compound & expt. & functional & magnetic moment [μB per atom] \\
\hline
fcc Co & saturation moment per atom 1.7 μB (fcc, approximate value) & DFT (r2SCAN) & 1.9 \\